GaN (gallium nitride) (P6$_{3}$mc, #186), primary N recoil, wurtzite phase, primary knock-on atom with 4 Ga nearest neighbors, 192-atom simulation cell, T = 0 K, initial velocity along [-0.79 -0.21 1 -0.34], 40° from the vector to a nearest neighbor, aimed 1.2 Å wide of the Ga atom 1.5 Å ahead by r2SCAN molecular dynamics (remark: not checked against measurements; a lower window of damage may have been missed; from the kinematics of one head-on collision with a free atom) -> minimum hydrogen ion kinetic energy to reach the recoil threshold for any stable defect 164 eV, minimum helium ion kinetic energy to reach the recoil threshold for any stable defect 59.3 eV, minimum boron ion kinetic energy to reach the recoil threshold for any stable defect 41.7 eV, minimum fluorine ion kinetic energy to reach the recoil threshold for any stable defect 42.0 eV, minimum argon ion kinetic energy to reach the recoil threshold for any stable defect 53.3 eV, minimum arsenic ion kinetic energy to reach the recoil threshold for any stable defect 77.2 eV
m-hafnium oxide, $\mathrm{Si_{Hf}}$-$\mathrm{Si_{Hf}}$, charge -1, spin 1/2, about C1 symmetry, nucleus: O with 1 Si at 1.70 Å and 2 Hf at 2.11 to 2.15 Å, 1.7 Å from the atom with the most spin by HSE06 (remark: this charge is never the stable one) -> ¹⁷O A-tensor eigenvalue of smallest magnitude -21.5 MHz, ¹⁷O HFC principal value A$_{ii}$ (second largest in magnitude) -22.1 MHz, ¹⁷O HFC principal value A$_{ii}$ (greatest in magnitude) -46.5 MHz, core correction A$_{1c}$ to the ¹⁷O Fermi-contact hyperfine coupling 6.01 MHz
non-crystalline Ga-Zn oxide of metal composition Ga:Zn = 1:1, O atom (neighbours Ga at 1.86 Å (which has 5 O), Ga at 1.88 Å (5 O), Zn at 1.94 Å (4 O), Zn at 2.45 Å (4 O); 2.51 Å from the defect) at interstitial H (charge -1; as H on metal; nearest metals Zn at 1.7 Å, Ga at 1.8 Å, Zn at 3.1 Å, Zn at 3.2 Å and Ga at 3.2 Å) by r2SCAN (remark: not checked against measurements; a learned potential made the glass; usually not the lowest form at this charge; without the cell's charged background, about 0.2 eV higher per unit of positive charge; with the core hole its sign may differ) -> initial-state O 1s core-level binding energy shift relative to the O average in the defect-free film -0.84 eV, initial-state oxygen 1s core-electron binding energy minus that of the same atom without the defect -0.84 eV
Nb$_{2}$N (diniobium nitride) (P-31m, #162), zinc diffusing by the vacancy mechanism, Nb sublattice, paired with V_Nb, rich limits at the elemental references or the onset of spontaneous vacancy formation, other compounds not considered by r2SCAN (remark: this method missed its lab check; diffusion in real samples may be far faster) -> activation energy of diffusion with equilibrium vacancies, Nb-rich 5.86 eV, activation energy of diffusion with equilibrium vacancies, N-rich 4.28 eV
non-crystalline In-Zn oxide of metal composition In:Zn = 1:1, O atom (bonded to 2 In and 1 Zn; 1.58 Å from the defect) at interstitial H (charge -1; as a hydroxyl; nearest metals In at 2.5 Å, In at 2.5 Å, In at 2.7 Å, Zn at 2.8 Å and In at 2.9 Å) by r2SCAN (remark: not checked against measurements; a learned potential made the glass; it may ionize in a larger cell; metals trap two of the electrons, and in HSE06 such forms are almost never as stable as charge +1; without the cell's charged background, about 0.2 eV higher per unit of positive charge; with the core hole its sign may differ) -> initial-state O 1s core-level binding energy shift relative to the O average in the defect-free film -0.14 eV, initial-state oxygen 1s core-electron binding energy minus that of the same atom without the defect 0.58 eV
reaction Al(C2H5)3Cl* + ZrCpCl2* → Zr(C2H5)CpCl2* + Al(C2H5)2Cl* on Al-terminated D023-ZrAl3(110) by harmonic transition-state theory on RPBE//rev-vdW-DF2 (remark: a bond is so stretched that an adsorbate may be little more than its pieces; further bonds break past the saddle) -> log10 of the reverse rate coefficient in s⁻¹ per surface site at 300 °C, for unit coverages of the reacting species -0.4
α-cristobalite SiO$_{2}$(101) with a single-silanol surface concentration of 4.9 × 10¹⁴ cm⁻², reaction O-Zr(NEtMe)3* + NH2 → O-Zr(NEtMe)2(NMeCHMe)* + NH3 (hydrogen abstraction by a radical; following O-H* + Zr(NEtMe)4 → O-Zr(NEtMe)3* + HNEtMe; the grafted Zr is bonded to one O and one OH of the surface), 1.63 nm² supercell by r2SCAN+rVV10 (remark: not checked against measurements; depends by tenths of an eV on whether the radical is hydrogen-bonded; depends on whether the radical takes a hydrogen bond; the saddle may be that of another motion) -> E$_{act}$ (adsorbed reactants → TS) 0.00 eV, transition-state energy relative to the separated reactants -0.16 eV, transition-state energy relative to the adsorbed products 0.84 eV, overall energy barrier including desorption (largest rise from any state to a subsequent one) 0.22 eV
bare Si$_{0.5}$Ge$_{0.5}$(100) with buckled dimers (p(2×2)), etch step (*Ge)(*GeF)(*Si)SiF → (*Ge)(*Si)SiF2 + *Ge (F moving from its neighbour; once the site has reacted with 1 F2), 1.22 nm² surface cell by r2SCAN+rVV10 (remark: one random arrangement of the alloy) -> length of the new silicon–fluorine bond in the reaction product 1.60 Å
the reaction 2 NiCp2(g) + 3 Al(C2H5)3(g) → Ni2Al3(s) + 4 CpH(g) + 9 C2H4(g) + 5/2 H2(g) by RPBE//rev-vdW-DF2 (remark: this method missed its lab check, putting depositions too far uphill) -> reaction energy (electronic) 2.06 eV, Δ$_{r}$G at 200 °C, p$_{i}$ = 1 bar for every gas -5.44 eV, Δ$_{r}$G at 300 °C, p$_{i}$ = 1 bar for every gas -6.80 eV, Δ$_{r}$G at 400 °C, p$_{i}$ = 1 bar for every gas -8.14 eV
interstitial O atom in the vicinity of the a-HfO$_{2}$/a-SiO$_{2}$ interface, site 1.0 Å deep on the a-HfO$_{2}$ side of interface 2, coordination 2 Hf + 1 O for q = +2, 2 Hf + 1 Si for q = -2 by HSE06 (remark: one site in one model; this method missed its lab check) -> Fermi contact coupling of 17O at the atom carrying the most spin, charge state +1 -61.4 MHz
H atom transfer from adsorbed MoO(OH)Br$_{2}$ to the Si-terminated Mo$_{5}$Si$_{3}$(110) surface, leaving MoO$_{2}$Br$_{2}$* by RPBE//rev-vdW-DF2 (remark: this method puts whole depositions too far uphill) -> ΔE$_{r}$ (each adsorbed species calculated separately) 0.35 eV
cubic boron nitride, $\mathrm{C_{B}}$-$\mathrm{C_{B}}$, charge -1, spin 1/2, about C1 symmetry, nucleus: B with 4 N at 1.53 to 1.56 Å, 2.5 Å from the atom with the most spin by HSE06 (remark: this charge is never the stable one; in a test radical the isotropic part was over 25% off the all-electron value) -> isotropic hyperfine parameter a for ¹¹B 16.5 MHz, b(¹¹B) (A∥ = a + 2b) 1.73 MHz
Si (silicon), point defect $\mathrm{Mo_{i}}$, uncharged by PBEsol (partly with r2SCAN force constants) + T-matrix (remark: not checked against measurements; from a small supercell, whose images affect the defect strongly) -> lowest phonon scattering resonance frequency (sharp or broad) from phase-shift analysis 6.3 THz
cubic yttrium oxide, $\mathrm{Zr_{Y}}$-$\mathrm{V_{Y}}$, charge -1, spin 1/2, on the Y site with 6 O at a mean 2.28 Å and the Y site with 6 O at a mean 2.28 Å, about C1 symmetry, nucleus: Y with 6 O at 2.23 to 2.32 Å, 2.3 Å from the atom with the most spin by DD-PBE0 on HSE06 geometries (remark: this charge is never the stable one; the isotropic part lacks core polarization) -> isotropic hyperfine constant a of yttrium-89 6.56 MHz, Y-89 axial HFCC b (A∥ = a$_{iso}$ + 2b) -0.42 MHz
(0001)-oriented β-Si$_{3}$N$_{4}$ covered by NH$_{2}$ and NH species at respective areal densities of 6.0 and 6.0 per nm², etch step (*N)SiF3 + HF(g) + MeOH(g) → *NH + CH3OH(g) + SiF4(g) (HF breaking the last Si-N back bond, with MeOH as the proton's relay; once the site has reacted with 2 HF; the site also has a dative bond), 1.50 nm² surface cell by r2SCAN+rVV10 (remark: the reference surface relaxed to a lower form) -> length of the new nitrogen–hydrogen bond in the reaction product 1.01 Å
Co diffusion along the coincidence interface of Cu(001) with TiN(001), 13:9 surface unit cells, twist angle 33.7°, in-plane strain in TiN of 1.5% and 1.5% by RPBE (remark: the same calculation in r2SCAN missed its lab check; an idealized interface; may depend on the cell's width) -> segregation energy from the Cu lattice interior, most stable bulk site as reference (negative = stable segregation) -0.48 eV